Simulation summary

Calculations on Sn<sub>3</sub>Si in P3m1, No. 156 ((0001)-plane biaxial strain: -2%) with GGA-PBE yield an out-of-plane strain ε<sub>⊥</sub> for the (0001) orientation of 0.949 %. Calculations on graphite (C) in P63/mmc (+0.5% biaxial strain in the (0001) plane) with rev-vdW-DF2 yield an out-of-plane strain ε<sub>⊥</sub> for the (0001) orientation of 0.099 %. With r2SCAN+rVV10, we obtain for Zn3GeO4 in R3m (+1% biaxial strain in the (0001) plane) an out-of-plane strain ε<sub>⊥</sub> for the (0001) orientation of -0.797 %. Calculations on ZrWC2 in P-6m2 (+2.4% biaxial strain in the (0001) plane) with GGA-PBEsol yield an out-of-plane strain ε<sub>⊥</sub> for the (0001) orientation of -0.806 %. Calculations on CoNb<sub>3</sub>S<sub>6</sub> in P6<sub>3</sub>22, No. 182 ((0001)-plane biaxial strain: -3%) with GGA-PBEsol yield an out-of-plane strain ε<sub>⊥</sub> for the (0001) orientation of 1.831 %. Calculations on La<sub>4</sub>ZrSi<sub>2</sub>O<sub>12</sub> in R-3, No. 148 ((0001)-plane biaxial strain: -1.6%) with r²SCAN yield an out-of-plane strain ε<sub>⊥</sub> for the (0001) orientation of 1.256 %. Calculations on LaYO3 in P3m1 (-1.2% biaxial strain in the (0001) plane) with GGA-PBE yield an out-of-plane strain ε<sub>⊥</sub> for the (0001) orientation of 1.340 %. With GGA-PBE, we obtain for WMoN2 in P-3m1 (+3% biaxial strain in the (0001) plane) an out-of-plane strain ε<sub>⊥</sub> for the (0001) orientation of -1.722 %. Calculations on TiSi<sub>2</sub>C<sub>3</sub> in P3m1, No. 156 ((0001)-plane biaxial strain: -3%) with GGA-PBEsol yield an out-of-plane strain ε<sub>⊥</sub> for the (0001) orientation of 1.430 %. With r²SCAN, we obtain for HgZnSe<sub>2</sub> in P3m1, No. 156 ((0001)-plane biaxial strain: -1%) an out-of-plane strain ε<sub>⊥</sub> for the (0001) orientation of 0.779 %. Calculations on Hf<sub>2</sub>ZrTi<sub>2</sub>N<sub>5</sub> in R3m, No. 160 ((0001)-plane biaxial strain: -0.75%) with DFT-LDA yield an out-of-plane strain ε<sub>⊥</sub> for the (0001) orientation of 0.627 %. With GGA-PBE, we obtain for wurtzite ZnS in P6<sub>3</sub>mc, No. 186 ((0001)-plane biaxial strain: +1.2%) an out-of-plane strain ε<sub>⊥</sub> for the (0001) orientation of -0.693 %.